{"formula": "MgO", "sg": "Fm-3m", "case": "N on O's site next to N on O's site, charge -1, spin 1/2, about D2h symmetry, nucleus: Mg with 1 N at 2.09 Å and 5 O at 2.12 to 2.14 Å, 2.09 Å from the atom with the most spin, mean of 4 alike", "xc": "HSE06", "remark": "the isotropic part lacks core polarization", "isotropic HFCC of magnesium-25 [MHz]": 2.17, "anisotropic ²⁵Mg hyperfine coupling constant b (A∥ = a + 2b) [MHz]": -0.11}